DFT results

We ran r2SCAN meta-GGA on tetragonal SrMgAu₂Al (I4̄m2, tetragonal) and found that its electrons per atom (filled shells, Au 5d) is 9.7, its band centre from the Fermi level (filled shells, Au 5d) is -5.17 eV, its electrons per atom (filled shells, Al 3p) is 2.8 and its band centre from the Fermi level (filled shells, Al 3p) is -2.98 eV.